CaNaO3Sc in C2/m by r²SCAN => density 3.51 g/cm³, cohesive energy 5.75 eV/atom